Calculated properties

With r2SCAN+rVV10, we obtain for C26H30N4S4 in P-1 a C–H nearest-neighbor distance of 1.08 Å, a C–N nearest-neighbor distance of 1.30 Å, a C–C nearest-neighbor distance of 1.37 Å and a C–S nearest-neighbor distance of 1.71 Å.
Calculations on Ba2TbReO6 in Fm-3m with DFT-r2SCAN (remark: 4f levels left out) yield a N(E_F) with SOC of 0.29 per eV per atom.
Calculations on At2Cr in C2/m with r2SCAN+rVV10 yield a total magnetic moment per atom of 0.0 μB/atom.
With r2SCAN+rVV10, we obtain for CdCl6KSb in P312 an average K Bader charge of 0.87 e, an average Cd Bader charge of 1.23 e, an average Sb Bader charge of 1.71 e and an average Cl Bader charge of -0.64 e.
Calculations on Ba3Mo2O2(PO4)4 in P-1 with r2SCAN+U yield an elastic stiffness C24 of 1.8 GPa, an elastic stiffness C25 of 2.5 GPa, an elastic stiffness C26 of -1.2 GPa, an elastic stiffness C34 of 12.6 GPa, an elastic stiffness C35 of 13.1 GPa and an elastic stiffness C36 of 1.7 GPa.
Calculations on AuCa2Rh in P4/mmm with DFT-r2SCAN yield a worst-axis resistivity scaling figure of merit ρ_0 × λ of 23.1 ×10⁻¹⁶ Ω m².
With DFT-r2SCAN, we obtain for Au4GeSi3Sr2 in P-4m2 a mean atomic volume of 20 Å³ per atom.
Calculations on MnPd4Pt4 in I4/mmm with DFT-r2SCAN yield a N(E_F) with SOC of 1.06 per eV per atom.
Calculations on La2AlSi in P21/m with DFT-r2SCAN yield a worst-axis resistivity scaling figure of merit ρ_0 × λ of 194 ×10⁻¹⁶ Ω m².
Calculations on Al6Ba2GaPd in R-3m with DFT-r2SCAN yield an intraband plasma frequency of 3.59 eV, an rms Fermi velocity ⟨v_F²⟩^(1/2) of 6.39 ×10⁵ m/s, a figure of merit ρ_0λ of 26.9 ×10⁻¹⁶ Ω m², a lowest free-carrier plasma energy of 3.20 eV, a maximum plasma frequency of 4.27 eV and a product of resistivity and electron mean free path along the most favourable axis of 20.0 ×10⁻¹⁶ Ω m².
With DFT-r2SCAN, we obtain for Y4AlGe4 in C2/m a Re(ε) at 633 nm of 9.8 and an imaginary part of the dielectric function at 633 nm of 18.
Calculations on RbNa2CrF6 in P21/c with r2SCAN+U yield a total magnetic moment per atom of 0.3 μB/atom.